H transfer from CH3OH* to Me-amd* to form HMe-amd* and CH3O* on Ru(0001), HMe-amd: N,N'-dimethylacetamidine, Me-amd: N,N'-dimethylacetamidinate; r2SCAN+rVV10//rev-vdW-DF2 (remark: not checked against measurements); reaction energy for separately adsorbed reactants and products -0.36 eV
O-transfer step from adsorbed RhO(CH2CHCHCH2) to the Rh(211) surface, RhO(CH2CHCHCH2)* → Rh(CH2CHCHCH2)* + O*; RPBE//rev-vdW-DF2 (remark: this method puts whole depositions too far uphill); reaction energy for separately adsorbed reactants and products -0.48 eV
amorphous SiO2 surface bearing 4.1 OH groups per nm², reaction O-H* + BCl3 → O-BCl2* + HCl, in-plane cell area 1.45 nm²; optB88-vdW//r2SCAN+rVV10 (remark: not checked against measurements; one patch of a glass that a learned potential made; the slab has a lower form); E(adsorbed products) − E(separated reactants) -0.88 eV; reaction energy to the fully separated products, referenced to the separated reactants -0.50 eV; by-product desorption energy 0.38 eV
reaction BH3* + Br* → BH2* + HBr* on Mo(110) precovered with 6.2 Br per nm², slab cell with a surface area of 1.12 nm²; optB88-vdW//rev-vdW-DF2 (remark: not checked against measurements); reaction energy for separately adsorbed reactants and products 1.94 eV
dissociation of COOH* into CO* and OH* on Mo/N-terminated β-Mo2N(001); r2SCAN+rVV10//rev-vdW-DF2 (remark: not checked against measurements); reaction energy for separately adsorbed reactants and products -0.62 eV
elementary step SiHOCH(CH2N(CH3)2)(CH3)* → SiOCH(CH2N(CH3)2)(CH3)* + H* on NiSi(111) with mixed Ni/Si termination; RPBE//rev-vdW-DF2 (remark: not checked against measurements; the surface itself rearranges); reaction energy for separately adsorbed reactants and products -1.30 eV
clean (110) facet of W, reaction HexSH → C6H13S* + H* (by C-H scission; HexSH = hexanethiol), in-plane cell area 1.13 nm²; optB88-vdW//r2SCAN+rVV10 (remark: not checked against measurements); E(adsorbed products) − E(separated reactants), with the surface annealed -2.31 eV
dissociation of adsorbed CH3CH2CH into adsorbed CH3CH2C and an adsorbed H atom on Ni-terminated δ-Ni2Si(100) (axes b < a < c); r2SCAN+rVV10//rev-vdW-DF2 (remark: not checked against measurements); reaction energy for separately adsorbed reactants and products 0.03 eV